First-principles data

Task: estimate the r2SCAN result for CaCu5P2 (Immm).
Answer: λ at the reflectance dip 620 nm and reflectivity at the dip 27 %

Task: estimate the r2SCAN result for BaIr2Ge2 (#70).
Answer: λ at the reflectance dip 700 nm and reflectivity at the dip 35 %

Task: estimate the r2SCAN result for Sr4MgIn2 (#166).
Answer: λ at the reflectance dip 660 nm and reflectivity at the dip 46 %

Q: What does r2SCAN give for Li2Mg2NiPtIn2 (P-4m2)?
A: The λ at the reflectance dip is 440 nm and the reflectivity at the dip is 30 %.

Q: What does r2SCAN give for Y3Rh4Ge4 (Immm)?
A: The λ at the reflectance dip is 520 nm and the reflectivity at the dip is 42 %.

Task: estimate the r2SCAN result for Sc2ZnIn3 (#69).
Answer: λ at the reflectance dip 480 nm and reflectivity at the dip 49 %

Q: What does r2SCAN give for YPt3Si (I4mm)?
A: The λ at the reflectance dip is 570 nm and the reflectivity at the dip is 51 %.

Task: estimate the r2SCAN result for full-Heusler Fe2VGe.
Answer: λ at the reflectance dip 660 nm and reflectivity at the dip 54 %

Q: What does r2SCAN+rVV10 give for NdTe3 (Cmcm)?
A: The λ at the reflectance dip is 480 nm and the reflectivity at the dip is 27 %.

Q: What does r2SCAN give for Ti6NiS2 (#189)?
A: The λ at the reflectance dip is 410 nm and the reflectivity at the dip is 50 %.

Q: What does r2SCAN give for Sr2ZnGeSi2 (#194)?
A: The λ at the reflectance dip is 450 nm and the reflectivity at the dip is 35 %.

Q: What does r2SCAN give for Y8P3NS3 (#166)?
A: The λ at the reflectance dip is 540 nm and the reflectivity at the dip is 16 %.